Computed values

GGA-PBE gives Sn2TiSiO8 (Pm) an average distance between Si and its 6 nearest neighbours of 1.867 Å and an average distance between Ti and its 6 nearest neighbours of 1.988 Å.